Calculated properties

1. ordered Cd0.2Zn0.8Se0.6Te0.4 [No. 8], +1.6% biaxial strain in the (001) plane, other dimensions held: DFT-LDA (remark: doubtful) harmonic average of the effective mass of holes over crystal directions 0.134 mₑ
2. ordered WSe0.25Te1.75 [No. 6], +0.8% uniaxial strain along [100]: r²SCAN+rVV10 (remark: doubtful) harmonic average of the effective mass of holes over crystal directions 1.212 mₑ
3. MgCN2 [No. 166]: mBJ harmonic average of the effective mass of holes over crystal directions 1.334 mₑ
4. PAuF6 [Fm-3m]: DFT (PBEsol) (remark: doubtful) harmonic average of the effective mass of holes over crystal directions 3.961 mₑ